Calculations on Mg2HgSeTe2 in P3m1 with PBEsol yield a hole mass (harmonic mean over directions) of 0.170 m_e. Calculations on orthorhombic LaTaO4 (+1.5% equibiaxial strain in (001), other strain components zero) with PBE (remark: doubtful) yield a hole mass (harmonic mean over directions) of 2.250 m_e. With PBE+D3(BJ), we obtain for rhombohedral In2AlGaO6 in #146 a hole mass (harmonic mean over directions) of 1.700 m_e. Calculations on TaVMoO8 in Cm (-3% biaxial strain in the (100) plane) with PBEsol yield a hole mass (harmonic mean over directions) of 2.223 m_e, an energy relative to the unstrained cell of 23.14 meV/atom and a mean in-plane stress, positive in tension of -9.625 GPa. Calculations on Mg4SnSiO8 in P2/m (at 6 GPa) with PBE yield a hole mass (harmonic mean over directions) of 1.761 m_e. With PBE+D3(BJ), we obtain for hexagonal Al4N3P in #187 (remark: doubtful: the gap is so narrow that the bands may be inverted) a hole mass (harmonic mean over directions) of 0.105 m_e. Calculations on a 2D sheet of PbI2 with r2SCAN yield a hole mass (harmonic mean over directions) of 1.217 m_e and a mean in-plane Young's modulus of the sheet of 14.90 N/m. Calculations on tetragonal Sr2TiSnO6 in #87 (fixed Sr2HfSnO6 cell) with mBJ (remark: doubtful) yield a hole mass (harmonic mean over directions) of 1.786 m_e. Calculations on rhombohedral Mg2HfGeO6 in #146 (+2.25% equibiaxial strain in (0001)) with PBE yield a hole mass (harmonic mean over directions) of 1.079 m_e and a mean in-plane stress, positive in tension of 7.994 GPa. Calculations on cubic SrCaTi2O6 in #225 with PBE (remark: doubtful) yield a hole mass (harmonic mean over directions) of 1.178 m_e. With PBEsol, we obtain for orthorhombic Mg4HfTiO8 in #17 (remark: doubtful) a hole mass (harmonic mean over directions) of 1.358 m_e. In the lab, CdS (phase not stated) shows a hole mass of 0.8 m_e (weighted average). Calculations on zinc-blende CdS with LDA yield a hole mass (harmonic mean over directions) of 0.277 m_e. With PBEsol, we obtain for tetragonal Ba2SnTiO6 in #123 (-1% equibiaxial strain in (110)) (remark: doubtful) a hole mass (harmonic mean over directions) of 1.134 m_e. With r2SCAN, we obtain for M'-LuTaO4 in P2/c a hole mass (harmonic mean over directions) of 1.973 m_e. Calculations on tetragonal HfGeO4 in #113 (+2.4% equibiaxial strain in (001)) with revTPSS yield a hole mass (harmonic mean over directions) of 1.947 m_e, an energy relative to the unstrained cell of 12.95 meV/atom and a mean in-plane stress, positive in tension of 7.800 GPa. Calculations on hexagonal ScN in #194 (-0.75% equibiaxial strain in (0001)) with optB88-vdW yield a hole mass (harmonic mean over directions) of 0.343 m_e, an energy relative to the unstrained cell of 1.670 meV/atom and a mean in-plane stress, positive in tension of -2.698 GPa. Calculations on trigonal NaAgCl2 in #164 with PBEsol yield a hole mass (harmonic mean over directions) of 1.310 m_e and an energy relative to the P3m1 order of -2.385 meV/atom. When MnTe (hexagonal, P63/mmc) is measured, the hole mass is 0.3 m_e (single crystal, 6e+18 carriers per cm³, 100 K, p-type, from thermopower and resistivity). When unstrained MnTe (NiAs type, P63/mmc) is measured, the ordered moment is 5 μB (for Mn). With vdW-DF2, we obtain for orthorhombic MnTe in #36 (+0.75% uniaxial strain parallel to [010]) a hole mass (harmonic mean over directions) of 1.392 m_e and a largest spin moment on one atom of 4.210 μB. With LDA, we obtain for Zn2SSe in P3m1 (+2.25% biaxial strain in the (0001) plane, other dimensions held) a hole mass (harmonic mean over directions) of 0.303 m_e, an energy relative to the unstrained cell of 10.48 meV/atom and a mean in-plane stress, positive in tension of 3.736 GPa. With PBE, we obtain for GaAl2BN4 in Pm a hole mass (harmonic mean over directions) of 0.679 m_e. Calculations on rhombohedral ordered Ge1.5Si1.5N4 in #166 with LAK yield a hole mass (harmonic mean over directions) of 0.671 m_e. Calculations on orthorhombic PbGeZrTiO6 in #25 with PBEsol yield a hole mass (harmonic mean over directions) of 0.680 m_e. With SCAN, we obtain for hexagonal ordered Li3P0.5As0.5 in #187 (+4.5% equibiaxial strain in (10-10), other strain components zero) a hole mass (harmonic mean over directions) of 0.497 m_e, an energy relative to the unstrained cell of 17.65 meV/atom and a mean in-plane stress, positive in tension of 3.727 GPa. Experiment gives unstrained TiO2 (anatase, I41/amd) a hole mass of 0.8 m_e. With PBEsol, we obtain for TiO2-B (-1.5% uniaxial strain parallel to [010]) (remark: doubtful) a hole mass (harmonic mean over directions) of 3.889 m_e. Calculations on NaInW2O8 in P2 (on the lattice of CuInW2O8) with PBEsol (remark: doubtful) yield a hole mass (harmonic mean over directions) of 2.529 m_e. With vdW-DF-cx, we obtain for monoclinic Mo2SSe2Te in #11 (-1.2% equibiaxial strain in (001)) a hole mass (harmonic mean over directions) of 1.306 m_e. Calculations on orthorhombic SnGe2N4 in #74 (+1% equibiaxial strain in (001)) with LDA yield a hole mass (harmonic mean over directions) of 0.733 m_e. Calculations on Mo4Se5S3 in Cm (-1% uniaxial strain along [010]) with LAK yield a hole mass (harmonic mean over directions) of 0.867 m_e. With mBJ, we obtain for LiLaTe2O8 in I-4 (remark: doubtful) a hole mass (harmonic mean over directions) of 5.504 m_e. With PBE, we obtain for 2H delafossite InCuO2 (pressurized to 3 GPa) (remark: doubtful) a hole mass (harmonic mean over directions) of 2.887 m_e. Calculations on cubic BaSrPbZrO6 in #216 with revPBE (remark: doubtful) yield a hole mass (harmonic mean over directions) of 1.280 m_e. Calculations on rhombohedral Li2GeMoO6 in #148 with PBEsol yield a hole mass (harmonic mean over directions) of 1.914 m_e, a shear modulus (Hill average) of 107.9 GPa, a Young's modulus (Hill average) of 264.9 GPa, an elastic constant C11 of 305.0 GPa and an elastic constant C12 of 62.40 GPa.